compound, symmetry, system, functional, remark, result
GaN (gallium mononitride), P6_3mc, "H interstitial at an a-type TED, Burgers vector 1/3⟨11-20⟩, line along [0001], glide plane (1-100), core structure: 8 ring, one defect per 10.4 Å of line", dielectric-dependent r2SCAN hybrid on r2SCAN geometries, "the same calculation in r2SCAN missed its lab check in Si; the clean core has a lower form, which was corrected for; the core shifts or is rebuilt, so it depends on the defects' spacing", binding energy to the dislocation in charge state +1 (positive = attractive) 2.59 eV
SiC (carborundum), F-43m, "Si-site Al at the Si core of the 90° Lomer dislocation, Burgers vector 1/2⟨110⟩, line along ⟨110⟩, glide plane (001), core structure: 5/7 ring, one defect per 12.3 Å of line", DFT (r2SCAN), this method missed its lab check in Si; the crystal between the cell's cores is strongly sheared, binding energy to the dislocation in charge state -1 (positive = attractive) 0.69 eV